{"compound": "polar orthorhombic (Pca21) HfO2 with Te on 6.25% of the cation sites", "system": "stress-free, one quasi-random Hf30Te2O64 cell", "method": "r2SCAN+rVV10", "Te effective coordination number": 4.6, "average bond length lav of Te [Å]": 2.067, "Hf effective coordination number": 6.8, "average bond length lav of Hf [Å]": 2.134, "O effective coordination number": 3.4, "average bond length lav of O [Å]": 2.130}